3C-SiC (F-43m), Fe on Si's site, 3C polytype, charge +2, spin 1, about Td symmetry, nucleus: Si with 4 C at 1.87 to 1.92 Å, 3.11 Å from the atom with the most spin, mean of 12 alike by HSE06 hybrid DFT (remark: may be spin-contaminated; the isotropic part lacks core polarization) => ²⁹Si principal hyperfine coupling constant (smallest in magnitude) -12.6 MHz, middle principal silicon-29 HFC value by magnitude -13.2 MHz, silicon-29 hyperfine interaction along the principal axis of strongest coupling -16.5 MHz
Si, substitutional Zn dopant adjacent to Co in an interstitial position, charge -1, spin 1, about C3v symmetry, nucleus: Si with 4 Si at 2.34 to 2.39 Å and 1 Co at 2.48 Å, 2.48 Å from the atom with the most spin, mean of 3 alike by HSE06 hybrid DFT (remark: the isotropic part lacks core polarization) => ²⁹Si principal hyperfine coupling constant (smallest in magnitude) -4.48 MHz, middle principal silicon-29 HFC value by magnitude -5.44 MHz, silicon-29 hyperfine interaction along the principal axis of strongest coupling -6.71 MHz